amorphous Ga2O3, O atom (bonded to 3 Ga; 3.65 Å from the defect) at an O vacancy (charge +2; the missing O was bonded to 3 Ga; nearest metals Ga at 2.4 Å, Ga at 2.4 Å, Ga at 3.0 Å, Ga at 3.2 Å and Ga at 3.5 Å)
functional: LAK on r2SCAN geometries
remark: such values missed their lab check; a learned potential made the glass; includes a lasting rearrangement of the glass
¹⁷O C_Q: 4.15 MHz

non-crystalline InGaZnO₄ formed by cooling at 3 kelvin per picosecond, O atom (bonded to 3 Ga and 1 Zn; 3.09 Å from the defect) at interstitial H (charge +1; as a hydroxyl; nearest metals Ga at 2.3 Å, Zn at 2.4 Å, Zn at 2.5 Å, Ga at 2.6 Å and Zn at 3.2 Å)
functional: LAK on r2SCAN geometries
remark: such values missed their lab check; a learned potential made the glass
¹⁷O C_Q: -3.03 MHz

amorphous phase of In-Ga-Zn-O with 1:3:2 cation stoichiometry, O atom (bonded to 3 Ga at 1.86 to 2.04 Å), defect-free, melt-quenched sample 7
functional: r²SCAN
remark: such values missed their lab check; a learned potential made the glass
¹⁷O C_Q: 6.32 MHz
EFG asymmetry parameter η: 0.59

amorphous phase of In-Ga-Zn-O with 2:3:1 cation stoichiometry, O atom (bonded to 2 In and 1 Zn at 1.85 to 2.14 Å), defect-free, melt-quenched sample 1
functional: HSE06 on r2SCAN geometries
remark: such values missed their lab check; a learned potential made the glass
¹⁷O C_Q: 3.37 MHz

amorphous phase of In-Ga-Zn-O with 1:1:2 cation stoichiometry, O atom (neighbours Ga at 1.86 Å (which has 4 O), Zn at 1.93 Å (4 O), Zn at 1.98 Å (4 O), Zn at 2.27 Å (4 O); 2.73 Å from the defect) at an O vacancy (charge 0; the missing O was bonded to 1 Ga and 2 Zn; nearest metals Ga at 1.5 Å, Zn at 1.6 Å, Zn at 1.7 Å, Zn at 3.2 Å and Ga at 3.3 Å)
functional: LAK on r2SCAN geometries
remark: such values missed their lab check; a learned potential made the glass
¹⁷O C_Q: -2.44 MHz
EFG asymmetry parameter η: 0.28

In-Ga-O in the amorphous phase (In:Ga at. ratio 3:1), O atom (bonded to 2 In and 1 Ga at 1.84 to 2.11 Å), defect-free, melt-quenched sample 4
functional: r2SCAN with semicore states
remark: such values missed their lab check; a learned potential made the glass
¹⁷O C_Q: 4.64 MHz

amorphous phase of In-Ga-Zn-O with 1:3:6 cation stoichiometry, O atom (bonded to 3 Zn; 3.92 Å from the defect) at interstitial H (charge +1; as a hydroxyl; nearest metals Ga at 2.4 Å, Zn at 2.6 Å, Zn at 2.7 Å, Zn at 2.8 Å and Ga at 3.2 Å)
functional: r²SCAN
remark: such values missed their lab check; a learned potential made the glass
¹⁷O C_Q: 4.97 MHz
EFG asymmetry parameter η: 0.08

amorphous phase of In-Ga-Zn-O with 2:1:1 cation stoichiometry, O atom (bonded to 3 In and 1 Ga; 2.90 Å from the defect) at an O vacancy holding one H (charge +1; as H on metal; the missing O was bonded to 2 In and 1 Ga; nearest metals In at 2.1 Å, In at 2.1 Å, Ga at 2.8 Å, Zn at 3.7 Å and Ga at 3.9 Å)
functional: LAK on r2SCAN geometries
remark: such values missed their lab check; a learned potential made the glass; includes a lasting rearrangement of the glass
¹⁷O C_Q: -1.83 MHz

amorphous phase of In-Ga-Zn-O with 10:1:1 cation stoichiometry, O atom (neighbours Ga at 1.89 Å (which has 4 O), Zn at 2.17 Å (4 O), In at 2.18 Å (5 O), In at 2.32 Å (5 O); 2.42 Å from the defect) at an O vacancy (charge +2; the missing O was bonded to 2 In, 1 Ga and 1 Zn; nearest metals Zn at 1.9 Å, In at 2.3 Å, In at 2.5 Å, Ga at 2.5 Å and Ga at 3.6 Å)
functional: LAK on r2SCAN geometries
remark: such values missed their lab check; a learned potential made the glass
¹⁷O C_Q: -3.07 MHz
EFG asymmetry parameter η: 0.11

amorphous phase of In-Ga-Zn-O with 3:1:2 cation stoichiometry, O atom (bonded to 4 In at 2.06 to 2.36 Å), defect-free, melt-quenched sample 6
functional: r²SCAN
remark: such values missed their lab check; a learned potential made the glass
¹⁷O C_Q: 2.06 MHz
EFG asymmetry parameter η: 0.72

In-Ga-O in the amorphous phase (In:Ga at. ratio 1:1), O atom (bonded to 1 In and 3 Ga at 1.88 to 2.34 Å), defect-free, melt-quenched sample 3
functional: r2SCAN with semicore states
remark: such values missed their lab check; a learned potential made the glass; the sign means little, as η is near 1
¹⁷O C_Q: -3.24 MHz

amorphous-phase In₂O₃, O atom (bonded to 4 In; 3.10 Å from the defect) at an O vacancy (charge +2; the missing O was bonded to 4 In; nearest metals In at 2.5 Å, In at 2.6 Å, In at 2.6 Å, In at 2.8 Å and In at 3.3 Å)
functional: r²SCAN
remark: such values missed their lab check; a learned potential made the glass
¹⁷O C_Q: -1.89 MHz
EFG asymmetry parameter η: 0.39